Simulation summary

r2SCAN predicts that U2TiO6 [P2/c, monoclinic] has a formation energy of -3.5 eV per atom.
r²SCAN+rVV10 predicts that Rb6C36ClF5 [Pm] has a formation energy of -0.7 eV per atom.
r²SCAN+U predicts that Mn2ThO6 [P-31m] has a formation energy of -2.7 eV per atom.
PBE predicts that CaLa2GeO6 [P21/c, monoclinic] has a formation energy of -2.8 eV per atom.
r2SCAN gives lithium hexafluoroaurate (LiAuF6) [R-3, rhombohedral] a formation energy of -1.6 eV per atom.
r²SCAN+U predicts that Cr3F8 [Cmmm, orthorhombic] has a formation energy of -2.9 eV per atom.
r²SCAN+rVV10 gives Cs2NaPbCl6 [Fm-3m] a formation energy of -1.9 eV per atom.
r2SCAN gives Na3TlBi2 [I41/amd, tetragonal] a formation energy of -0.4 eV per atom.